Simulation summary

Compound & Case & Functional & Remark & Ionisation energy (face with the higher vacuum level) [eV] & Ionisation energy (face with the lower vacuum level) [eV] & Electron affinity (face with the higher vacuum level) [eV] & Electron affinity (face with the lower vacuum level) [eV] \\
\hline
freestanding Hf$_{0.5}$Zr$_{0.5}$O$_{2}$ membrane with ($\bar{1}$11) faces and 3 cation layers, derived from the monoclinic P21/c polymorph & interleaved Hf and Zr planes, each face modified by 4 replacement(s) of one O with 2 F per 44 Å² cell & HSE06 on r2SCAN+rVV10 geometries & not checked against measurements; the k-mesh can miss a band edge & 10.73 & 10.70 & 4.59 & 4.56 \\